Computed values

[vdW-DF-C09] AuSc2Mg [P4/mmm, No. 123]: ΔEf = -0.4 eV per atom